DFT results

With HSE, we obtain for Hf on Al's site next to Y on Al's site in wurtzite AlN (space group P63mc) (charge -1, spin 1, about Cs symmetry, nucleus: Al with 4 N at 1.88 to 1.90 Å, 5.44 Å from the atom with the most spin, mean of 2 alike) a quadrupole coupling constant C_Q(²⁷Al) of 1.96 MHz, an asymmetry parameter η of 0.37, a spin-up minus spin-down electron count in the atom's Voronoi cell of 0.004 electrons, a spin-up minus spin-down s occupation in the atom's PAW sphere of 0.002 electrons and an integrated p spin density inside the atomic PAW sphere of 0.002 electrons.
Calculations on the Ga_Al-C_O complex in α-alumina (charge 0, spin 1, about C1 symmetry, nucleus: Al with 5 O at 1.85 to 1.99 Å and 1 C at 1.94 Å, 1.94 Å from the atom with the most spin) with HSE yield a quadrupole coupling constant C_Q(²⁷Al) of -9.40 MHz, an asymmetry parameter η of 0.32, a spin-up minus spin-down electron count in the atom's Voronoi cell of 0.037 electrons, a spin-up minus spin-down s occupation in the atom's PAW sphere of 0.002 electrons, an integrated p spin density inside the atomic PAW sphere of 0.010 electrons and an atomic d spin population ρ_d (PAW sphere) of 0.011 electrons.